Computed values

(001)-oriented monoclinic HfO$_{2}$ on amorphous SiO$_{2}$, O vacancy (charge -2; 3.5 Å into the monoclinic HfO2 from the interface; nearest its centre are Hf at 1.8 Å, Hf at 1.9 Å and Hf at 2.0 Å) in a stack | PBEsol on HSE06 geometries (remark: atoms' shifts narrowly missed their lab check; one small model of the interface) | initial-state contribution to the defect-induced O 1s binding-energy shift of an atom 2.8 Å from the defect's center: -0.41 eV | initial-state ΔBE(O 1s) due to the defect (avg. of 3 atoms, 2.9 Å from defect center): -0.36 eV | initial-state contribution to the defect-induced O 1s binding-energy shift of an atom 3.1 Å from the defect's center: -0.48 eV | initial-state contribution to the defect-induced O 1s binding-energy shift of an atom 3.2 Å from the defect's center: -0.76 eV | initial-state contribution to the defect-induced Hf 4f binding-energy shift of an atom 3.2 Å from the defect's center: -0.65 eV | initial-state contribution to the defect-induced O 1s binding-energy shift of an atom 3.3 Å from the defect's center: -0.45 eV
SiO$_{2}$ on InGaZnO$_{4}$ (both amorphous, model 2), Mg on Ga's site with added H (charge 0; 3.3 Å into the amorphous InGaZnO4 from the interface; nearest its centre are O at 1.1 Å, O at 2.0 Å and Ga at 2.0 Å) in a stack | PBEsol on HSE06 geometries (remark: atoms' shifts narrowly missed their lab check; one small model of the interface) | initial-state ΔBE(O 1s) due to the defect (single atom, higher ΔBE of 2 site types 3.8 Å from defect center): -0.02 eV | initial-state contribution to the defect-induced Ga 2p binding-energy shift of an atom 3.9 Å from the defect's center: 0.13 eV | initial-state contribution to the defect-induced O 1s binding-energy shift of an atom 4.2 Å from the defect's center: 0.15 eV | initial-state contribution to the defect-induced In 3d binding-energy shift of an atom 4.6 Å from the defect's center: 0.00 eV | initial-state contribution to the defect-induced In 3d binding-energy shift of an atom 5.1 Å from the defect's center: -0.02 eV
sandwich of non-crystalline Al$_{2}$O$_{3}$ between tungsten (110) slabs enriched in oxygen by 6.2 atoms per nm², H on O's site (1.5 Å into the amorphous Al2O3 from the electrode's outer plane; nearest its centre are H at 0.0 Å, W at 1.8 Å and Al at 1.8 Å) in a stack | PBEsol on r2SCAN geometries (remark: atoms' shifts narrowly missed their lab check; one small model of the interface; the stack has a lower, rebuilt form; includes a wider rearrangement of the stack; atoms move off their sites) | initial-state O 1s core-electron binding energy shift (ΔCEBE) induced by the defect on one atom lying 2.8 Å from its centre, the lower in value of 2 classes at that radius: 0.04 eV | initial-state ΔBE(O 1s) due to the defect (single atom, higher ΔBE of 2 site types 2.8 Å from defect center): 0.52 eV | initial-state ΔBE(W 4f) due to the defect (avg. of 2 atoms, 2.9 Å from defect center): 0.07 eV | initial-state contribution to the defect-induced O 1s binding-energy shift of an atom 2.9 Å from the defect's center: -0.04 eV | initial-state contribution to the defect-induced Al 2p binding-energy shift of an atom 3.1 Å from the defect's center: -0.09 eV | initial-state contribution to the defect-induced O 1s binding-energy shift of an atom 3.3 Å from the defect's center: -0.05 eV